With DFT-r2SCAN, we obtain for UPSe [P4/nmm] a colour CIELAB (L*) of 63, a colour CIELAB (a*) of 9, a colour CIELAB (b*) of 1 and a colour CIELAB (C*) of 9.

Calculations on OsRuRbO6 [Imma] with DFT-r2SCAN yield a computed band gap with spin-orbit coupling of 0.00 eV.

With r2SCAN+rVV10, we obtain for C2H7BaO8P [P21/c] a shear modulus of 16.7 GPa, a Young's modulus of 43.1 GPa, a Poisson ratio of 0.29, a density of 2.81 g/cm³, a hydrostatic bulk modulus of 29.4 GPa and a universal anisotropy index of 1.7.

Calculations on VCr$_{2}$Mn [F$\bar{4}$3m] with DFT-r2SCAN yield a site moments (V) of -1.87 μB and a site moments (Mn) of 2.81 μB.

Calculations on Y$_{2}$RhIrGa [Imm2] with DFT-r2SCAN yield a computed band gap of 0.00 eV.

With DFT-r2SCAN, we obtain for Nb$_{5}$V [Cmmm] a mean Bader charge (Nb) of -0.04 e and a mean Bader charge (V) of 0.18 e.

Calculations on CsSrRuCl$_{6}$ [P312] with r2SCAN+rVV10 yield an electron density of states mass of 15 m_e, an effective density of conduction states at 300 K of 1.5e+21 per cm³, a distance to the next conduction band of its spin of 1.25 eV, a hole mass of 25 m_e, a hole density of states mass of 17 m_e and an effective density of valence states at 300 K of 1.8e+21 per cm³.

With DFT-r2SCAN, we obtain for Sr$_{4}$Ca$_{5}$ [I4/mmm] a resistivity times mean free path along worst axis of 23.1 ×10⁻¹⁶ Ω m² and a spin polarisation of current of -4 %.